formula & space group & functional & computed minimum direct band gap [eV] & computed E_g (with SOC) [eV] & theoretical density [g/cm3] & energy relative to competing phases [meV per atom] & expt. \\
\hline
PbCu2SiS4 & I-42m & HSE06 & 2.28 & 1.21 & 5.06 & 30 & PbCu2SiS4 (α, trigonal): band gap 1.69 eV, density 5.0664 g/cm³ (calculated from X-ray cell) \\